Calculated properties

Compound  Space group  Case  Theory  Remark  Formation enthalpy [eV]
LaIr₂Ga₂  I4/mmm, #139  neutral Ga-site vacancy, 25 atoms per supercell, pure elements as reference  HSE06  doubtful: it includes the strain energy of another functional's geometry  3.3
GeSb₂Te₄ (GST124)  -  neutral Ge on the Te site (next to 3 Sb) in a sheet, 28 atoms per supercell, pure elements as reference  LDA  doubtful: it includes the strain energy of another functional's geometry  1.4
Ca2Pd3AuSi4  P-4m2  neutral Pd vacancy (site 1 of 3), 40-atom cell, from the pure elements  HSE06  doubtful: it includes the strain energy of another functional's geometry  2.5
Sc₂TiGa₉  P4/mmm, #123  neutral Ti on the Ga site (site 3 of 4), 24 atoms per supercell, pure elements as reference  r2SCAN  -  0.3
Sc2IrNi3  R-3m  neutral Ir vacancy, 24-atom cell, from the pure elements  r2SCAN  -  3.3
monoclinic lithium hexafluorovanadate(III)  -  neutral F-site vacancy (site 1 of 9), 60 atoms per supercell, pure elements as reference  WC  doubtful: it includes the strain energy of another functional's geometry  5.0
Mg₃HgZn₄Te₈  P3m1, #156  neutral Zn on the Mg site (site 2 of 3), 48 atoms per supercell, pure elements as reference  HSE06  doubtful: it includes the strain energy of another functional's geometry  0.8
In₂Al₂AsSb₃  P1, #1  neutral Al on the As site, 32 atoms per supercell, pure elements as reference  rev-vdW-DF2  doubtful: it includes the strain energy of another functional's geometry  2.1
Sc₂CoGa  Fm3̄m, #225  neutral Sc on the Ga site, 32 atoms per supercell, pure elements as reference  HSE06  not the ground state; doubtful: it includes the strain energy of another functional's geometry  3.6
Zr3Ge3N8  Imm2  neutral Ge vacancy (5-fold site), 28-atom cell, from the pure elements  LDA  doubtful: it includes the strain energy of another functional's geometry  3.2
YRu2Ga2B  P4/mmm  neutral B-on-Ga antisite, 24-atom cell, from the pure elements  WC  doubtful: it includes the strain energy of another functional's geometry  1.2
ZrVRh₆  P4/mmm, #123  neutral Zr-site vacancy, 32 atoms per supercell, pure elements as reference  r²SCAN+D3(BJ)  -  5.6